[r2SCAN+rVV10] Ba-substituted Ruddlesden-Popper Sr₄Ti₃O₁₀ (4 Ba on Sr sites per 2 f.u.), lowest-energy configuration found, zero stress, space group Fmm2 (remark: not checked against measurements): effective coordination number of Ba = 12.0, greatest distance of any Ba atom from its ideal site = 0.05 Å, average bond length at the Ti sites = 1.972 Å, shortest nearest-neighbour bond length at Ti sites = 1.901 Å, effective coordination number of Ti = 5.8, greatest distance of any Ti atom from its ideal site = 0.14 Å